Calculated properties

LDA predicts that a (1 0 0) slab of Mo₂RhNi (I4/mmm) (5.6 Å film) has a DOS within ~0.2 eV of E_F of 1.364 states/eV per atom.

r2SCAN+D3(BJ) predicts that the (10-10) surface of MgSc3In2 (P-3m1) (4.3 Å film) has a DOS within ~0.2 eV of E_F of 0.997 states/eV per atom.

vdW-DF2 gives a (1 0 0) slab of TiVAs (P4/nmm) (8.9 Å film) a DOS within ~0.2 eV of E_F of 0.862 states/eV per atom.

PBEsol predicts that a (101̄0) slab of Nb₂CuAl₃ (P6₃/mmc) (13.3 Å film) has a DOS within ~0.2 eV of E_F of 0.520 states/eV per atom.

rMS-RPBEl gives a (0 0 1) slab of AuAl (P4/nmm) (10.5 Å film) (remark: doubtful) a DOS within ~0.2 eV of E_F of 0.288 states/eV per atom.

HSE06 predicts that a (1 0 0) slab of Ba₅Sr₄ (I4/mmm) (21.5 Å film) has a DOS within ~0.2 eV of E_F of 1.158 states/eV per atom.

r2SCAN+D4+SOC gives Bi₃Te₄ (R3̄m) (remark: doubtful) a DOS within ~0.2 eV of E_F of 0.414 states/eV per atom.

HISS predicts that a (112̄0) slab of Ba₂PtGa (R3m) (9.0 Å film) has a DOS within ~0.2 eV of E_F of 0.630 states/eV per atom.

r2SCAN+rVV10 predicts that a sheet of Lu2PbCl2 (R-3m) (3 layers) has a DOS within ~0.2 eV of E_F of 0.131 states/eV per atom.

WC gives the (100) surface of Ba8La (I4/mmm) (6.3 Å film) a DOS within ~0.2 eV of E_F of 1.597 states/eV per atom.

r2SCAN gives a (0 0 1) slab of WTaAs₃ (C2/m) (8.0 Å film) a DOS within ~0.2 eV of E_F of 0.497 states/eV per atom.

r2SCAN+D3(BJ)-ATM gives a (1 0 1) slab of Mg₄GaSn (P4/mmm) (3.8 Å film) a DOS within ~0.2 eV of E_F of 0.543 states/eV per atom.

HSE06 gives a (112̄0) slab of TiNbMo (P3m1) (11.2 Å film) a DOS within ~0.2 eV of E_F of 0.821 states/eV per atom.

r2SCAN gives a (1 0 0) slab of Sc₂HfGe₂ (P4/mbm) (14.2 Å film) a DOS within ~0.2 eV of E_F of 1.049 states/eV per atom.

r2SCAN gives the (001) surface of ZrPtSi2 (Cmcm) (3.9 Å film) a DOS within ~0.2 eV of E_F of 0.503 states/eV per atom.

optPBE-vdW gives a 2D slab of HfTa₂Te₆ (C2/m) (2 layers) a DOS within ~0.2 eV of E_F of 0.639 states/eV per atom.